[B3LYP-D4/C-PCM] intermediate for aqueous cleavage of the In-N bond in the InCl₂(H₂O)-NHIn(OH)₂(H₂O) cluster model of InN by HF in the presence of H₃O⁺, 3 further explicit waters, etchant at 1 mol/L, its parts already together, a path on which the metal first binds the new group; at this point: with the bond whole and a new group other than water on the metal: In(central)–N(leaving) bond length = 2.162 Å, interatomic distance between In and F in the new bond = 2.085 Å, ∠(new bond, bond to LG) = 111 deg